Computed values

An O atom (in C8H20HfO4; bonded to C and Hf; one of 3 alike) of reacted Hf(OEt)4 (split into C6H15HfO3 (on O) and C2H5O (on Si)) on a-SiO2 functionalized with OH at 4.1 groups/nm² (coverage 0.34 per nm²) was studied in r2SCAN on r2SCAN+rVV10 geometries (remark: one small patch, and a learned potential made the glass; the surface is metastable, as it has a lower form; other products may be lower), where its ground-state Bader charge of O equals -1.21 e, its net Bader charge of the core-ionized oxygen atom, core-hole charge included equals -0.69 e, its screening electrons gained by the adsorbate with the core hole (Bader count, which overstates charge transfer) equals 0.10 and its difference between the highest and lowest initial-state O 1s shifts of like atoms equals 0.26 eV.
Within r2SCAN ΔSCF on r2SCAN+rVV10 geometries, an O atom (in MoO2; bonded to Mo) of the adsorbed product of the step MoO2Cl* → MoO2* + Cl* (earlier: MoO2Cl2 dissociates at its bond to Cl) on clean Co(0001) (coverage 1.19 per nm²) (remark: its lab check passed, but had no case like this; the product may have lower forms) is found to have an O 1s core-level binding energy (CLBE, Fermi-level reference, aligned to one measured peak) of 529.33 eV.
A C atom (bonded to 3 H and Al, and to Ru of the surface) of intact adsorbed AlMe2(OiPr) on bare RuAl(110) (coverage 1.00 per nm²) was studied in r2SCAN ΔSCF on r2SCAN+rVV10 geometries (remark: not checked against measurements; at best metastable, as a reacted form is lower), where its C 1s binding energy shift relative to C bonded to 3 H and Al in gas-phase dimethylaluminum isopropoxide, after adding the work function of the adsorbate-free surface equals -1.22 eV, its initial-state part of the C 1s shift (relative to C bonded to 3 H and Al in gaseous AlMe2(OiPr), after adding the adsorbate-free surface's work function) equals 1.66 eV and its final-state (screening) part of the C 1s shift (relative to C bonded to 3 H and Al in gaseous AlMe2(OiPr), after adding the adsorbate-free surface's work function) equals -2.88 eV.
An O atom (bonded to 1 In, 1 Ga and 1 Zn; 2.83 Å from the defect) at interstitial H (charge +1; as a hydroxyl; nearest metals Zn at 2.5 Å, Zn at 2.5 Å, In at 2.7 Å, Zn at 2.7 Å and In at 3.0 Å) in amorphous In-Ga-Zn oxide (In:Ga:Zn = 2:1:3) was studied in LAK on r2SCAN geometries (remark: such values missed their lab check; a learned potential made the glass; the sign means little, as η is near 1), where its oxygen-17 quadrupolar coupling C_Q equals 4.49 MHz.
Within r2SCAN, a Ga atom (bonded to 4 O; 3.17 Å from the defect) at interstitial H (charge -1; as H on metal; nearest metals In at 1.8 Å, In at 1.9 Å, Ga at 2.7 Å, Ga at 3.2 Å and In at 3.4 Å) in amorphous 2:2:1 indium-gallium-zinc oxide (remark: not checked against measurements; a learned potential made the glass; usually not the lowest form at this charge; without the cell's charged background, about 0.2 eV higher per unit of positive charge; with the core hole its sign may differ) is found to have a Ga 1s binding energy shift in the initial-state approximation, relative to the Ga mean in the pristine film of -0.33 eV and a Ga 1s binding energy shift in the initial-state approximation, relative to the same atom without the defect of -0.13 eV.
The reaction GeH2(g) + H* → GeH3* (insertion in a surface bond) at a surface Si atom on H-terminated Si(001)-(2×1) (2.36 nm² cell) was studied in HSE06-D3(BJ)//r2SCAN+rVV10 (remark: not checked against measurements), where its ΔE‡ (from the adsorbed state) equals 0.29 eV, its energy of the transition state above the separated reactants equals -0.82 eV and its ΔE‡_rev equals 1.50 eV.
Zn5Ca [P6/mmm, No. 191] ((11-20) top surface, current along [0001], single crystal with fully diffuse surfaces) was studied in r2SCAN + a Boltzmann size-effect model (remark: not checked against measurements; its bulk resistivity comes from a calculation that missed its lab check), where its ρ_film (5 nm, 295 K) equals 15.2 μΩ-cm, its ρ_film (10 nm, 295 K) equals 12.3 μΩ-cm and its ρ_film (20 nm, 295 K) equals 10.7 μΩ-cm.
Within r2SCAN, a Ge_2Si≡Ge• centre near the interface of SiO2 on relaxed Si0.25Ge0.75(001) (0.5 Å into the Si0.25Ge0.75 from interface 2) (remark: one site in one model; shallow levels aren't counted) is found to have a most stable defect charge state with the Fermi energy at the valence-band maximum of Si0.25Ge0.75 of 0.00 e and a stable charge state for the Fermi level at the Si0.25Ge0.75 conduction band minimum of -1 e.
An O atom (bonded to 1 In, 1 Ga and 2 Zn; 3.28 Å from the defect) at interstitial H (charge -1; as H on metal; nearest metals Zn at 1.7 Å, Zn at 1.8 Å, Ga at 3.0 Å, Ga at 3.0 Å and Zn at 3.2 Å) in InGaZnO4 in the amorphous state was studied in r2SCAN (remark: not checked against measurements; a learned potential made the glass; usually not the lowest form at this charge; without the cell's charged background, about 0.2 eV higher per unit of positive charge; with the core hole its sign may differ), where its O 1s binding energy shift in the initial-state approximation, relative to the O mean in the pristine film equals 1.01 eV and its O 1s binding energy shift in the initial-state approximation, relative to the same atom without the defect equals -0.12 eV.
A hydrogen interstitial next to a hydrogen interstitial (H(i)–H(i)) in zinc-blende GaAs (in its lowest form at each charge) was studied in HSE06, where its relaxation volume in charge state 0 equals 5.8 Å3, its minimum dE_f/dε over defect orientations for biaxial tensile strain in the (001) plane, charge state 0 equals -37 meV/%, its upper bound over defect orientations of the formation energy change per unit tensile biaxial strain in the (001) plane, defect charge 0 equals -26 meV/%, its strain sensitivity of the defect formation energy under [110] uniaxial tensile stress, signed minimum over orientations (q = 0) equals -18 meV/% and its maximum ∂E_form/∂ε over orientations, uniaxial tension along [110] with lateral relaxation, charge state 0 equals -13 meV/%.
Within r2SCAN, an iron substitutional on silicon (FeSi) in TiSi2 [Fddd, No. 70] (with a the shortest axis and c the longest) (remark: not checked against measurements) is found to have a defect formation energy relative to the lowest-energy Fe site at the Ti-rich limit where a native defect becomes spontaneous of 0.00 eV, a defect formation energy relative to the lowest-energy Fe site at the Si-rich limit where a native defect becomes spontaneous of 4.18 eV and a formation energy relative to the most stable Fe site, at the midpoint of the chemical potential range of 1.44 eV.
The reaction [C7H5O]* + Hf(NMe2)4 → NMe2* + [C7H5O]Hf(NMe2)3* (Hf(NMe2)4 = tetrakis(dimethylamido)hafnium) at a full inhibitor layer of benzaldehyde (bound by benzaldehyde → C7H5O* + ½ H2; 2.5 per nm²), less one molecule per cell, on bare Ru(0001) (1.57 nm² cell, gas at 10 Pa) was studied in transition-state theory on optB88-vdW//r2SCAN+rVV10 (remark: not checked against measurements; from a constrained structure, not a true saddle; the true top may be higher; with estimated vibrations), where its activation energy of the reaction from the adsorbed state, from the local Arrhenius slope at 250 °C equals 0.11 eV, its log k (base 10, k in s⁻¹) for the surface reaction from the adsorbed state at 250 °C equals 12.0, its decadic logarithm of the reverse reaction rate constant, k in s⁻¹, at 250 °C equals 4.3 and its log10 of the forward turnover frequency in s⁻¹ at 250 °C, neglecting the reverse reaction equals 3.1.
the reaction Al(CH3CH(CH2)CH3)* + H* → Al* + CH3CH(CH3)CH3* on Al/Rh-terminated RhAl(110) was studied in harmonic transition-state theory on rev-vdW-DF2 (remark: this method missed its lab check on barriers), where its log₁₀(k1/s⁻¹), forward step, per site with θ = 1 for each adsorbed reactant, T = 200 °C equals -5.2, its log₁₀(k1/s⁻¹), forward step, per site with θ = 1 for each adsorbed reactant, T = 300 °C equals -2.0, its log₁₀(k1/s⁻¹), forward step, per site with θ = 1 for each adsorbed reactant, T = 400 °C equals 0.2 and its common logarithm of the rate constant of the back reaction in s⁻¹ per site, at 300 °C and unit coverages equals 2.4.
the reaction Ti(NH3)F* → Ti(NH2)F* + H* on N/Ti-terminated TiN(100) was studied in RPBE//rev-vdW-DF2 (remark: this method puts whole depositions too far uphill), where its ΔEr (each adsorbed species calculated separately) equals -0.71 eV.
Within r2SCAN + Landauer transport, the fcc rhodium (111) junction with a 2-atomic-plane rock-salt TiN(001) liner (listed from the bottom up, matched at 16:11:16 surface cells, strained by up to 1.6%, each crystal's close-packed rows turned from the last one's by 4° then 4°, the two leads aligned) (remark: this method missed its lab check on sharp joins of pure metals; an idealized interface; it has moments that may be an artifact) is found to have a resistance-area product of 1.78 fΩ m², an average probability of electron reflection of 79.8 % and a ballistic Landauer conductance per unit area of 0.4484 ×10¹⁵ S/m².
Within a collision-limit estimate on ωB97M-V//PBE0-D3(BJ), the gas-phase reaction Li(acnac) → Li + acnac (acnac: 4-methylamino-3-penten-2-onato) (remark: not checked against measurements) is found to have an upper-limit estimate of log10(k∞ / s⁻¹) at T = 200 °C of -30.9, an upper-limit estimate of log10(k∞ / s⁻¹) at T = 300 °C of -22.5 and an upper-limit estimate of log10(k∞ / s⁻¹) at T = 400 °C of -16.7.